compound & space group & system & method & remark & result \\
\hline
H-terminated Si0.5Ge0.5(100)-(2×1) (one H per dimer atom) & - & surface Si atom (bonded to Si and 2 Ge, and to Si of the adsorbate; 0.1 Å below the adsorbate-free surface's top heavy atom) beside the adsorbed product of the step Si-H* + SiCl4 → Si-SiCl3* + HCl, coverage 0.82 per nm² & PBEsol ΔSCF on r2SCAN+rVV10 geometries & its lab check passed, but had no case like this; one random arrangement of the alloy; the product may have lower forms & core-level Si 2p3/2 binding energy (from the vacuum level of the adsorbate-free surface, calibrated to one measured line) 104.20 eV; core-level Si 2p3/2 binding-energy shift (relative to the substrate's own line) 0.12 eV \\
amorphous In2O3 (a-In2O3) & - & O atom (bonded to 4 In; to 3 In without the defect; 3.38 Å from the defect) at an O vacancy with one H 3.8 Å away (charge -1; as H on metal; the missing O was bonded to 3 In; the metals nearest to the vacant site are In at 1.8 Å, In at 1.9 Å, In at 2.2 Å, In at 3.5 Å and In at 3.5 Å) & r2SCAN & not checked against measurements; a learned potential made the glass; it may ionize in a larger cell; metals trap two of the electrons, and in HSE06 such forms are almost never as stable as charge +1; without the cell's charged background, about 0.2 eV higher per unit of positive charge; with the core hole its sign may differ & initial-state O 1s binding-energy shift (relative to its element's mean in the defect-free film) -0.27 eV; initial-state O 1s binding-energy shift (relative to the same atom without the defect) -0.02 eV \\
H loss from adsorbed SiH3Cl to give SiH2Cl* and H* on the Ni/Si termination of NiSi(111) after preadsorption of 1.7 CH2CHCH2/nm² & - & 1.16 nm² cell & RPBE//rev-vdW-DF2 & the barrier may be too low, as DFT didn't follow the whole path & reverse activation barrier from the separately adsorbed products 1.25 eV; energy of the transition state relative to the gas-phase reactant 0.26 eV \\
non-crystalline Ga-Zn oxide of metal composition Ga:Zn = 5:1 & - & Ga atom (with a share of the trapped electrons; neighbours O at 1.88, 1.94 and 2.08 Å; nearest metal Ga at 2.38 Å; 4.11 Å from the defect) at interstitial H (charge -1; as a hydroxyl; nearest metals Ga at 2.4 Å, Ga at 2.5 Å, Ga at 2.9 Å, Ga at 3.0 Å and Ga at 3.2 Å) & r2SCAN & a learned potential made the glass; metals trap two of the electrons; includes a lasting rearrangement of the glass & gain of s electrons in the atom's sphere (relative to the same atom without the defect) 0.12 \\
Si substituting for Ru at the coincidence interface of RuAl(110) with Ti-terminated TiN(111) & - & one solute atom per 1.64 nm², matched at 13:21 surface cells, rotated by 11.3°, TiN strained by 1.7% and -1.2% & PBEsol & not checked against measurements; an idealized interface, with no sites tried inside the TiN & segregation energy from a substitutional site in bulk RuAl (negative if bound) (most stable site) -0.49 eV \\
tetragonal N3Nb4 & I4/mmm & vanadium diffusing by the vacancy mechanism, on Nb's site, paired with a vacancy of Nb & PBEsol on r2SCAN geometries & - & magnetic moment of V (in the lowest state) 0 μB \\
non-crystalline In-Ga oxide of metal composition In:Ga = 1:2 & - & O atom (neighbours Ga at 1.83 Å (which has 4 O), Ga at 2.04 Å (5 O), Ga at 2.06 Å (5 O), Ga at 2.10 Å (5 O)), defect-free, quenched sample 8, 1 eV broadening, energy scale calibrated to ZnO's measured peak & LAK with a full core hole on r2SCAN geometries & such values missed their lab check; a learned potential made the glass & onset of the O K-edge absorption (where the cross-section reaches 0.25 Mb) 532.91 eV; centroid of the O K-edge absorption (over 528 to 548 eV) 539.04 eV; peak energy of the O K-edge absorption (1st of 2 peaks) 534.7 eV; peak energy of the O K-edge absorption (2nd of 2 peaks) 539.4 eV \\
orthorhombic disilicon dinitride oxide & Cmc2_1 & nitrogen-nitrogen pair (NO–NO), charge -1, spin 1/2, about Cs symmetry, nucleus: N with 3 Si at 1.72 to 1.73 Å, 2.65 Å from the atom with the most spin, mean of 2 alike & HSE06 & this charge is never the stable one & net p spin on the atom (in its PAW sphere) 0.035 electrons \\
cubic Al3As4In & P-43m & bismuth replacing indium (BiIn), an ordered alloy & HSE06 & - & distance from the Bi atom to its nearest neighbour, As (charge +2) 2.68 Å; displacement of the Bi atom from the lattice site (charge +2) 0.00 Å; distance from the Bi atom to its nearest neighbour, As (charge 0) 2.80 Å; displacement of the Bi atom from the lattice site (charge 0) 0.01 Å \\
non-crystalline Ga-Zn oxide of metal composition Ga:Zn = 1:1 & - & H atom (neighbours Ga at 1.64 Å (which has 3 O), Ga at 1.80 Å (3 O); nearest O at 2.62 and 2.70 Å) at an O vacancy holding one H (charge 0; as H on metal; the missing O was bonded to 2 Ga and 1 Zn; nearest metals Ga at 1.7 Å, Ga at 1.9 Å, Zn at 2.3 Å, Zn at 3.0 Å and Zn at 3.3 Å) & HSE06 on r2SCAN geometries & a learned potential made the glass; it may ionize in a larger cell; this form is never the stable one in HSE06 & net s spin on the atom (in its PAW sphere) 0.014 electrons \\
borophosphosilicate glass (Si28B6P4O75, B:P:Si = 3:2:14) & - & reaction P-O + H2S → P-SH + H-O of one molecule with one P-O bond, at one 1.57 Å bond picked for a low transition state and for a low product, with the attacked P bonded to 4 O, and the leaving O to 1 P and 1 Si at an angle of 151° to the bond, with the molecule beside it, before it reacts & r2SCAN+rVV10 & the glass is a bond-switching model & distance from the attacked P to the leaving O 1.56 Å; distance from the attacked P to the molecule's S 3.87 Å; distance from the molecule's S to the transferred H 1.34 Å; distance from the leaving O to the transferred H 4.95 Å \\
third transition state in the aqueous cleavage of the Si-N bond of Si(NH2)F2-NHSiH3 (a cluster model of silicon nitride) by HO2⁻ (keeping its O-O bond) & - & 3 further explicit waters, etchant at 1 mol/L, associative path; at this point: Si-O forms and 2 H transfers & ωB97M-V/SMD//B3LYP-D4 & - & Si-N Wiberg bond order (bond to the leaving group) 0.67; intrinsic atomic orbital charge on the central Si 1.84 e; intrinsic atomic orbital charge on the leaving N -1.18 e; Si-O Wiberg bond order (forming bond) 0.35 \\
Ge(100)-(2×1), with one H on each dimer atom & - & band of the twist of CH2 bonded to C and N (one mode per cell) at the reacting site after the step Ge-H* + Hf(NEtMe)4 → Ge-NEtMe* + HfH(NEtMe)3, 1.3 nm² cell & PBEsol & the product may have lower forms & harmonic wavenumber 1268 cm-1 \\
amorphous phase of In-Ga-Zn-O with 4:2:3 cation stoichiometry & - & In atom (bonded to 5 O; to 6 O without the defect; 2.41 Å from the defect) at an O vacancy (charge 0; the missing O was bonded to 2 In and 2 Zn; nearest metals Zn at 1.8 Å, In at 1.9 Å, Zn at 2.1 Å, In at 2.4 Å and Ga at 3.4 Å) & r2SCAN & such values missed their lab check, which had only other elements; a learned potential made the glass & quadrupole coupling C_Q of ¹¹⁵In 279 MHz; field-gradient asymmetry η 0.77 \\
polar orthorhombic hafnium(IV) oxide & Pca2_1 & titanium-hydrogen pair (Ti(Hf)–H(i)), charge -2, C1 symmetry, local vibrational mode: the highest of 3 & PBEsol at r2SCAN's lattice & - & harmonic wavenumber 1524 cm-1 \\
reactant complex (RC) of the gas-phase OAT reaction NiCl2 + N2O → NiOCl2 + N2 & - & triplet & PW6B95-D3(BJ)//ωB97X-D3(BJ) & not checked against measurements & enthalpy at 298 K relative to the separated reactants -24.5 kJ/mol \\
bare W(110) & - & one impact of a neutral 50 eV Ar atom, incident at 75° from the normal, on a line that passes 1.83 Å from W at the top and 1.43 Å from W at the top, slab at 0 K, depths below the host's highest atom, negative above it & r2SCAN molecular dynamics & one trajectory, not a mean & depth of the projectile (at 0.8 fs) -4.25 Å; depth of the projectile (at 5 fs) -4.08 Å; depth of the projectile (at 9.2 fs) -3.91 Å; depth of the projectile (at 13.4 fs) -3.74 Å; depth of the projectile (at 17.6 fs) -3.57 Å; depth of the projectile (at 21.8 fs) -3.40 Å \\
monoclinic zirconium(IV) oxide & - & arsenic replacing zirconium (AsZr), net spin 1 μB at charge 0 and 0 μB at charge -1 & DD-r2SCAN & one charge is never the lowest (negative U); such barriers missed their lab check, and real ones can be far lower & classical capture barrier from the configuration-coordinate curves (electron capture at charge 0) 1.01 eV; Marcus capture barrier (electron capture at charge 0) 1.38 eV \\
aqueous conversion of [Cu(C6H5N3)2(H2O)2]⁺ (tetrahedral, singlet, ligand bound by 2 ring N, protonated at ring N ×2) to [Cu(C6H5N3)2]⁺ (linear, singlet, ligand bound by 2 ring N, protonated at ring N ×2) & - & balanced by liquid water; ligand, in any protonation state: benzotriazole & ωB97M-V/SMD//B3LYP-D4 with 12 explicit outer waters and a learned potential's vibrations & not checked against measurements; unsure by about 10 kJ/mol & standard Gibbs energy change at 25 °C 25.0 kJ/mol \\
non-crystalline SiC hydrogenated to 42 at.% H (cell formula Si40C44H60) & - & reaction Si-CH3 + HBr → Si-Br + CH4 of one molecule with one Si-CH3 bond, at one 1.89 Å bond picked as typical, with the attacked Si bonded to 3 C and 1 Si, and the leaving C to 3 H and 1 Si at angles of 107°, 107° and 119° to the bond & r2SCAN on r2SCAN+rVV10 geometries & the same calculation in r2SCAN+rVV10 missed its lab check on reaction energies; the glass is a bond-switching model & reaction energy (from the free gas and the empty glass, with the by-product removed to the gas, negative if favourable) -1.18 eV \\
hydroxylated wurtzite ZnO(0001), with 5.6 bridging OH per nm² & - & surface O atom (bonded to H and Zn, and to Ga of the adsorbate; 0.6 Å above the adsorbate-free surface's top heavy atom) beside the adsorbed product of the step O-H* + GaCl3 → O-GaCl2* + HCl, coverage 0.92 per nm² & r2SCAN ΔSCF on r2SCAN+rVV10 geometries & its lab check passed, but had no case like this; the slab has an unscreened polarization field; the slab's own field lowers the top's lines by roughly 0.2 eV against the substrate's; the product may have lower forms & core-level O 1s binding energy (from the vacuum level of the adsorbate-free surface, calibrated to one measured line) 535.52 eV; core-level O 1s binding-energy shift (relative to the substrate's own line) 2.25 eV; initial-state part of the O 1s shift (relative to the substrate's own line) 0.99 eV \\
non-crystalline In-Zn oxide of metal composition In:Zn = 1:1 & - & O atom (bonded to 1 In and 3 Zn; 3.78 Å from the defect) at an O vacancy (charge 0; the missing O was bonded to 1 In and 3 Zn; nearest metals In at 1.9 Å, Zn at 2.0 Å, Zn at 2.3 Å, Zn at 2.4 Å and In at 2.9 Å) & HSE06 on r2SCAN geometries & such values missed their lab check; a learned potential made the glass; it may ionize in a larger cell & quadrupole coupling C_Q of ¹⁷O 1.93 MHz \\
the aqueous cleavage of the Si-O bond of Si(OH)2F-OSiH3 (a cluster model of SiO2) by F⁻ & - & 6 further explicit waters, etchant at 1 mol/L, associative path & ωB97M-V/SMD//B3LYP-D4 & this method missed its lab check & gas-phase electronic part of the Gibbs energy barrier at 25 °C 33.2 kJ/mol; continuum solvation part of the Gibbs energy barrier at 25 °C 27.4 kJ/mol; zero-point part of the Gibbs energy barrier at 25 °C -2.3 kJ/mol; thermal enthalpy part of the Gibbs energy barrier at 25 °C -4.6 kJ/mol; entropic (-TΔS) part of the Gibbs energy barrier at 25 °C 9.1 kJ/mol \\
dissociation of adsorbed CH3CH2OH into adsorbed CH2CH2OH and H on the Ru(0001) surface precovered with 1.9 MeCp ligands per nm² & - & 1.59 nm² cell & harmonic transition-state theory on RPBE//rev-vdW-DF2 & any barrier to entering the layer is left out & log10 of the reaction probability per collision from the gas (300 °C, if the layer doesn't block it) -15.8 \\
α-cristobalite SiO2(101) with 4.9 single silanols per nm² & - & reaction O-BMe2* + NH3 → O-BMe(NH2)* + CH4 (co-reactant's ligand exchange; following O-H* + BMe3 → O-BMe2* + CH4; the grafted B is bonded to one O of the surface), 1.63 nm² cell & r2SCAN+rVV10 & - & length of the new B-N bond in the product 1.42 Å; length of the new H-O bond in the product 0.98 Å \\
Ni atom dissolved interstitially in amorphous HfAl2O5 & - & charge 0, mean over cells' lowest sites & r2SCAN+rVV10 on r2SCAN geometries & not checked against measurements; a learned potential made the glass & solution energy (against bulk Ni) 1.80 eV; solution energy (against a free Ni atom) -3.05 eV \\
amorphous phase of In-Ga-Zn-O with 5:1:6 cation stoichiometry & - & Zn atom (bonded to 5 O; 3.32 Å from the defect) at interstitial H (charge -1; as H on metal; nearest metals Zn at 1.7 Å, In at 1.9 Å, Zn at 2.2 Å, Zn at 3.3 Å and Zn at 3.3 Å) & r2SCAN & such values missed their lab check; a learned potential made the glass; usually not the lowest form at this charge & quadrupole coupling C_Q of ⁶⁷Zn -25.0 MHz; field-gradient asymmetry η 0.55 \\
amorphous phase of In-Ga-Zn-O with 1:1:2 cation stoichiometry & - & Zn atom (bonded to 4 O; 2.86 Å from the defect) at an O vacancy holding one H (charge -1; as H on metal; the missing O was bonded to 1 In, 1 Ga and 2 Zn; nearest metals In at 1.6 Å, Ga at 1.6 Å, Zn at 2.5 Å, Ga at 2.9 Å and Zn at 2.9 Å) & HSE06 on r2SCAN geometries & such values missed their lab check; a learned potential made the glass; metals trap two of the electrons, and in HSE06 such forms are almost never as stable as charge +1 & quadrupole coupling C_Q of ⁶⁷Zn -16.3 MHz \\
non-crystalline In-Ga oxide of metal composition In:Ga = 3:1 & - & O atom (neighbours Ga at 1.98 Å (which has 4 O), In at 2.15 Å (5 O), In at 2.22 Å (5 O), In at 2.27 Å (5 O); 2.7 Å from the defect) at an O vacancy (charge 0; the missing O was bonded to 4 In; nearest metals In at 1.5 Å, In at 2.2 Å, In at 2.2 Å, In at 2.5 Å and In at 3.7 Å) & r2SCAN with a full core hole & such values missed their lab check; a learned potential made the glass & shift of the onset of the O K-edge absorption (relative to the same atom without the defect) -0.65 eV; shift of the centroid of the O K-edge absorption (relative to the same atom without the defect) -0.05 eV \\
elemental silicon-I & - & boron-platinum pair (BSi–PtSi), net spin 1 μB at charge 0 and 0 μB at charge -1 & DD-r2SCAN & from an extrapolated curve; such barriers missed their lab check, and real ones can be far lower & classical capture barrier from the configuration-coordinate curves (electron capture at charge 0) 0.28 eV; classical capture barrier from the configuration-coordinate curves (hole capture at charge -1) 2.11 eV \\
RuO4 adsorbed on bare Pd(111) & - & coverage 0.95 per nm², intact & rev-vdW-DF2 & the same calculation in r2SCAN+rVV10 missed its lab check & adsorption energy (negative if bound) -2.03 eV \\
diffusion of the interstitial N along the coincidence interface of tetragonal MoSi2(110) with N-terminated WC-type TaN(0001) & - & matched at 4:9 surface cells, rotated by 0.1°, TaN strained by 2.8% and 2.5% & PBEsol & the same calculation in r2SCAN missed its lab check; an idealized interface; some host atoms leave their sites in the lowest form & migration barrier (along [-111]) 1.81 eV; migration barrier (in the plane, perpendicular to [-111]) 1.81 eV; migration barrier in the easiest direction minus the bulk's 0.87 eV; migration barrier in the easiest direction minus the bulk's, plus the segregation energy -2.44 eV \\